## Cu2S in P43212, -1% [110] uniaxial strain
r²SCAN+D3(BJ)-ATM results
me*: 0.29 mₑ

## ScBiAl2O6 in R3, -0.8% [1-100] uniaxial strain
DFT-PBE results
me*: 0.64 mₑ

## SrPbTiSnO6 in R3m
DFT-PBE results
me*: 0.83 mₑ

## alpha-Si3N4, biaxially strained by +1% in the (0001) plane, cell otherwise fixed
DFT-PBEsol results
me*: 0.73 mₑ
lab value: Si3N4 (amorphous): electron mass = 0.5 m_e (film, approximate value)

## Cd2Mg2ZnTe5 in R3m
DFT (LDA) results
me*: 0.10 mₑ

## Ca2CdSnF8 in P4mm
PBE+D3(BJ) results
me*: 0.79 mₑ

## cubic perovskite CsMgF3, in the RbMgF3 lattice
DFT-PBEsol results
me*: 0.42 mₑ

## Al3AsSb2 in I-4m2
DFT (LDA) results
me*: 0.11 mₑ

## Mo2SSe3 in P3m1
PBE+D3(BJ) results
me*: 0.64 mₑ

## PbCd5S2Se4 in Cm
DFT-PBEsol results
me*: 0.20 mₑ

## WMo3Se8 in Imm2, +0.8% biaxial strain in the (010) plane
PBE+D3(BJ) results
remark: doubtful
me*: 0.55 mₑ

## Cs4InNbBr12 in R-3m, -0.8% [11-20] uniaxial strain
DFT-PBEsol results
remark: doubtful
me*: 2.44 mₑ